First-principles data

Formula; Space group; Method; Remark; Result
Ag2CdZrS4; I-42m; PBEsol; -; bulk modulus B0 64 GPa
orthorhombic Al3In3Y2; Pmmm, No. 47; HSE12s; -; theoretical Eg 0.00 eV
orthorhombic Mo3NbTaHf; Cmm2, No. 35; r2SCAN; -; "crystallographic density Dx 11.95 g/cm^3; mean nearest-neighbour (NN) spacing 2.742 angstrom; a-axis length 3.250 angstrom; unit-cell parameter b 4.717 angstrom; lattice parameter c 13.42 angstrom; average distance from the Hf site to its 14 nearest neighbors 3.038 angstrom"
tetragonal ScNaO2; I-42d, No. 122; PBEsol; without LO-TO splitting; maximum zone-center phonon frequency (no LO-TO splitting) 677 1/cm